[CHGNet 0.3.0 (machine-learned potential)] Pd4InGaAl4 [C2/m], -2% uniaxial strain along [001] (remark: doubtful: it relaxed to a cell whose proportions differ from the given one's by over 8%): V/N = 17.2 Å^3/atom
[mBEEF] V3GaO8 [Cm, no. 8], [010] axis strained uniaxially by -1.2%: net magnetization = 0.17 μB/atom
[TPSS] Mg2PdNi [P4/mmm, no. 123]: DOS within ~0.2 eV of EF = 0.359 states/eV per atom
[PET-MAD-S 1.6 (machine-learned potential)] BaSrIrGa [R3m]: lowest optical phonon frequency at Γ (imaginary shown as negative) = 58.27 cm-1